Computed values

compound  space group  functional  result
IrSbSe4  C2/m  HSE06 with spin-orbit coupling where it matters, averaged at 300 K, over all directions  ⟨m<sub>h</sub>*⟩ (HSE06) 0.49 m_e
Tb-In-Sn compound Tb<sub>2</sub>In<sub>3</sub>Sn<sub>3</sub>  Pmmm  r2SCAN+rVV10  formation energy per atom -0.5 eV/atom
Pb<sub>2</sub>GeO<sub>4</sub> (110)  P4<sub>2</sub>/mbc  r2SCAN+rVV10  ionization potential (IP) 4.5 eV
LiScBr4  P2/m  r2SCAN+rVV10  volume per atom 27 Å3/atom